Computed values

compound  space group  case  theory  remark  result
the gas-phase dissociative electron attachment e⁻ + TaF(OH) → Ta(OH)⁻ + F  -  -  CCSD(T)//ωB97X-D3(BJ)  not checked against measurements; a ground state's spin is unsure  thermochemical threshold E_th(0 K) 6.12 eV
amorphous HfSiO4  -  one Ne atom, at one cell's lowest site, centred 2.7 Å from the nearest atom of the undisturbed glass, closest contact Ne to O 2.73 Å  PBE0-D3(BJ) on r2SCAN+rVV10 geometries  not checked against measurements; a learned potential made the glass  ΔE_sol (free gas → dissolved state, negative if exothermic) -0.04 eV
reaction Ti(CH3)2(Cp)* → Ti(CH3)2* + (Cp)* on Si-terminated C54-TiSi2(111)  -  -  harmonic transition-state theory on rev-vdW-DF2  this method missed its lab check on barriers; the path may rise further; only an estimate, as no saddle converged  log10(k_f/s⁻¹) at 200 °C 0.8; log10(k_f/s⁻¹) at 300 °C 2.8; log10(k_f/s⁻¹) at 400 °C 4.3
(-211) twin boundary of monoclinic ZrO₂  -  -  r2SCAN  from thin grains and few k-points, so it can be tenths of an eV off; the two grains' band edges are offset, which narrows the gap; a lower structure may exist  highest occupied level relative to the bulk VBM 0.03 eV; lowest unoccupied state energy referenced to the bulk conduction-band minimum 0.08 eV
amorphous In-Ga-Zn oxide (In:Ga:Zn = 3:1:1)  -  O atom (bonded to 4 In; 3.34 Å from the defect) at interstitial H (charge -1; as a hydroxyl; nearest metals In at 2.7 Å, In at 2.7 Å, In at 2.9 Å, In at 3.0 Å and Ga at 3.0 Å)  r2SCAN  such values missed their lab check; a learned potential made the glass; metals trap two of the electrons, and in HSE06 such forms are almost never as stable as charge +1  C_Q(¹⁷O) -1.82 MHz; EFG asymmetry parameter η 0.13
amorphous 3:1:2 indium-gallium-zinc oxide  -  O atom (bonded to 3 In and 1 Zn; 3.83 Å from the defect) at interstitial H (charge +1; as a hydroxyl; nearest metals In at 2.6 Å, In at 2.6 Å, In at 2.7 Å, In at 3.1 Å and In at 3.3 Å)  r2SCAN  not checked against measurements; a learned potential made the glass; without the cell's charged background, about 0.2 eV higher per unit of positive charge; with the core hole its sign may differ  O 1s BE shift (initial state only) vs. mean O BE of the defect-free film 0.29 eV; initial-state oxygen 1s core-electron binding energy minus that of the same atom without the defect 0.03 eV
B-Ta2O5  C2/c  As on Ta's site  DD-RSH-CAM  the carriers may be the host's own; a charge may not be stable  maximum stable charge state 2 e
amorphous 5:1:6 indium-gallium-zinc oxide  -  Zn atom (bonded to 4 O; 3.33 Å from the defect) at an O vacancy (charge 0; the missing O was bonded to 3 In; nearest metals In at 1.3 Å, In at 2.2 Å, In at 3.0 Å, Zn at 3.3 Å and In at 3.3 Å)  HSE06 on r2SCAN geometries  such values missed their lab check; a learned potential made the glass; includes a lasting rearrangement of the glass  C_Q (e²qQ/h) of ⁶⁷Zn 25.7 MHz
CO* on Ni/Si-terminated NiSi(111)  -  -  detailed balance with unit sticking on optB88-vdW//rev-vdW-DF2  the same calculation in rev-vdW-DF2 missed its lab check on binding energies  log10 k_des (s⁻¹) at 200 °C 6.2; log10 k_des (s⁻¹) at 300 °C 7.8; log10 k_des (s⁻¹) at 400 °C 9.0
Si(100)-(2×1) with the dangling bond of every dimer atom saturated by one H  -  F atom (in CHF2; bonded to C; one of 2 alike) of reacted CF2 (turned into CHF2 (with H from the slab, on Si)), θ = 0.85 nm⁻²  r2SCAN on r2SCAN+rVV10 geometries  other products may be lower  ground-state q_Bader(F) -0.67 e; Bader charge on F in the core-hole state, including the charge of the hole 0.05 e; screening electrons gained by the adsorbate with the core hole (Bader count, which overstates charge transfer) 0.26
V_O near an interface of HfO₂/SiO₂/Si(001)  -  2.1 Å into the amorphous SiO2 from interface 3, the second interface of SiO2 with HfO2, total charge 0, reaction: Si-Si + H2 → Si-H + H-Si  r2SCAN  one path at one site in one model; not checked against measurements  energy of the initial state with respect to the neutral site plus free H₂ -0.18 eV; E_TS relative to neutral site + H₂(g) 1.38 eV; E_FS relative to neutral site + H₂(g) -2.02 eV
amorphous SiOCN containing 11 atomic percent hydrogen (modeled as Si₄₀O₄₀N₁₈C₁₀H₁₄)  -  one H2O molecule, single-cell bottleneck, center-to-nearest-atom distance 3.09 Å in the pristine glass, closest approach 2.18 Å between H and O, evaluated at the transition state  r2SCAN+rVV10  the glass is a bond-switching model; for the intact gas, which may also react with the glass; the top is approximate, as no saddle converged  net Bader charge on the molecule -0.02 e; internuclear distance of the longest bond in the molecule 0.970 Å; maximum displacement d_max of any glass atom 0.06 Å; glass strain energy 0.02 eV
a free-standing (010) film of 6 cation layers cut from polar orthorhombic (Pca21) HfO2  -  polar axis c, 1×2 cell, bare  HSE06 on r2SCAN+rVV10 geometries  not checked against measurements; the k-mesh can miss a band edge  two-surface average ionization energy (IE) 8.16 eV; χ (mean of both faces) 2.76 eV; calculated energy gap (counting any surface states) 5.39 eV
hydrolysis of the Si–C bond in Si(OH)₂F-CH₂SiH₃ (a cluster model of SiC or SiCO) by water in aqueous solution  -  3 additional explicit water molecules, pure water, associative mechanism  ωB97M-V/SMD//B3LYP-D4  this method missed its lab check; the change with temperature is unreliable  largest free energy barrier at 80 °C measured from the reactants or any preceding minimum 181.8 kJ/mol; lg(k/s⁻¹) per bond from Eyring theory in pure H2O at 80 °C -14.0; largest free energy barrier at 160 °C measured from the reactants or any preceding minimum 196.3 kJ/mol; lg(k/s⁻¹) per bond from Eyring theory in pure H2O at 160 °C -10.7
4H-SiC(0001) with 1 ML of H (one atop each surface Si)  -  reaction Si-H* + Hf(NMe2)4 → Si-NMe2* + HfH(NMe2)3 (Hf(NMe2)4 = tetrakis(dimethylamido)hafnium), at a gas pressure of 10 Pa, in a 0.98 nm² simulation cell  transition-state theory on optB88-vdW//r2SCAN+rVV10  r2SCAN+rVV10 missed its lab check on sticking probabilities; on the hexagonally stacked one of this polytype's two terraces; with estimated vibrations  log10 k_fwd (k_fwd in s⁻¹, adsorbed reactant) at 250 °C -10.3
low quartz (silicon(IV) oxide)  -  point defect Ir_Si, charge 0, spin 3/2, about C1 symmetry, nucleus: O with 1 Si at 1.62 Å and 1 Ir at 1.86 Å, 1.86 Å from the atom with the most spin, mean of 2 alike  HSE06  -  N_p↑ − N_p↓ in the atom's PAW sphere 0.177 electrons
Ti₅Si₃ (pentatitanium trisilicide)  No. 193  point defect Oᵢ, P_O₂ = 1 bar, solid solution only, compounds not considered  r2SCAN  not checked against measurements; beyond the dilute limit, so only a formal value  base-10 logarithm of the solid solubility of oxygen at 100 °C in atoms per matrix atom 71.6; base-10 logarithm of the solid solubility of oxygen at 400 °C in atoms per matrix atom 37.3; base-10 logarithm of the solid solubility of oxygen at 800 °C in atoms per matrix atom 21.5
complex formed between MoF₅ and CH₃ prior to the gas-phase abstraction yielding MoF₄ and CH₃F  -  2S+1 = 3  r2SCAN-D4//ωB97X-D3(BJ)  not checked against measurements  298 K enthalpy referenced to the isolated reactants -31.1 kJ/mol
formation of RuHCl(CO)₄ from Ru(CO)₄ and HCl by gas-phase oxidative addition  -  -  ωB97X-D3(BJ)  -  entropy of reaction at 298 K and 1 bar -146.9 J/(mol K); ΔZPVE from reactants to products 10.5 kJ/mol
amorphous 10:1:1 indium-gallium-zinc oxide  -  O atom (bonded to 3 In at 2.09 to 2.18 Å), quenched sample no. 2, free of defects  LAK on r2SCAN geometries  such values missed their lab check; a learned potential made the glass  C_Q(¹⁷O) 4.80 MHz
AuAl  No. 11  point defect V_Au, beta = 92°  r2SCAN  this method missed its lab check on diffusion in compounds; a lower path may exist  migration barrier along b 0.87 eV; activation energy for diffusion along b (formation + migration), stoichiometric crystal at 300 °C 1.62 eV
the gas-phase reaction AlCl2(NEt2) → AlCl2(NHEt) + C2H4  -  -  CCSD(T)//PBE0-D3(BJ)  not checked against measurements  reaction enthalpy change, ΔH_rxn (298 K) 69.3 kJ/mol
atomic F on rutile GeO₂(110) with no coadsorbates  -  θ = 0.93 nm⁻²  rev-vdW-DF2//r2SCAN+rVV10  not checked against measurements; a self-trapped state could be lower; the gap nearly closes, so it's sensitive to the cell and method; depends on the slab's thickness  electronic adsorption energy ΔE_ads, exothermic negative -2.67 eV; adsorption energy using one-half the total energy of free F₂ as the zero -1.49 eV
gaseous C2H5I  -  name: iodoethane  ωB97X-D3(BJ)  -  shortest distance between bonded carbon and hydrogen atoms 1.088 Å; longest bonded C–H distance 1.095 Å; R_C–C 1.516 Å; bond length r(C-I) 2.135 Å
amorphous Al₂O₃ film surface carrying 7.2 fluorine atoms per nm²  -  reaction Al* + 3 F* + 2 pyridine(g) → Al vacancy + AlF3(py)2(g) (py = pyridine) at a top Al atom (originally bonded to 2 O and 2 F), periodic surface cell, 1.11 nm² in area  ωB97M-V//r2SCAN+rVV10  not checked against measurements; one patch of a glass that a learned potential made; the surface is metastable, as it has a lower form  overall reaction energy per atom removed 0.38 eV
amorphous In-Ga-Zn oxide (In:Ga:Zn = 1:3:6)  -  Zn atom (bonded to 4 O; to 6 O without the defect; 3.50 Å from the defect) at an O vacancy (charge +2; the missing O was bonded to 2 In, 1 Ga and 1 Zn; nearest metals In at 2.0 Å, Zn at 2.2 Å, Ga at 2.3 Å, In at 2.7 Å and Zn at 3.3 Å)  LAK on r2SCAN geometries  such values missed their lab check; a learned potential made the glass; includes a lasting rearrangement of the glass  C_Q (e²qQ/h) of ⁶⁷Zn -21.2 MHz
the reaction MoF6* + Si* → MoF5* + SiF* on Si-terminated hexagonal MoSi2(10-11)  -  -  rev-vdW-DF2  this method missed its lab check; the surface itself rearranges; a lower path, on which other bonds change too, may exist; only an estimate, as no saddle converged; further bonds break past the saddle  transition-state energy relative to the separately adsorbed reactants 1.23 eV
RhF₂ + H → RhF + HF reaction with all species adsorbed on Al/Rh-terminated RhAl(110)  -  -  RPBE//rev-vdW-DF2  only an estimate, as no saddle converged; further bonds break past the saddle  transition-state energy relative to the separately adsorbed reactants 1.38 eV
gaseous AlClBr⁻  -  anion of: bromochloroaluminium  ωB97M-V//ωB97X-D3(BJ)  -  2S+1 (ground state) 1
wurtzite aluminium nitride  No. 186  point defect V_N, charge +3, atom: N with 5 Al at 1.93 to 2.20 Å, 4.8 Å from the defect  HSE06 ΔSCF on r2SCAN geometries  such values missed their lab check  N 1s XPS chemical shift relative to the defect-free host 1.76 eV
polar orthorhombic Hf₀.₅Zr₀.₅O₂ with Ce substituting for 12.5% of the cations  -  (001) film, -2% biaxial strain, one Hf₁₄Zr₁₄Ce₄O₆₄ SQS  LDA  not checked against measurements  mean static k value at fixed strain 24.4; film k value (static, out-of-plane, fixed strain) 27.3; average high-frequency dielectric constant ε_∞ 5.67; κ along the long axis a (static, fixed strain) 20.9; strain-clamped static dielectric constant ε_bb 25.1; ε_33^S (static, polar axis c) 27.3
clean Ru(0001)  -  reaction HfCp(NMe2)3 → C11H22HfN3* + H* (by C-H scission; HfCp(NMe2)3 = (cyclopentadienyl)tris(dimethylamido)hafnium) at a full inhibitor layer of pivalic acid (bound by tBuCOOH → C5H9O2* + ½ H2; 3.8 per nm²), 1.57 nm² of surface per supercell  rev-vdW-DF2//r2SCAN+rVV10  not checked against measurements  E_TS − E(separated reactants) 1.73 eV; activation energy from the adsorbed state 2.28 eV; shift of the transition-state energy by the inhibitor, inhibited less uninhibited surface, each at its best site 4.06 eV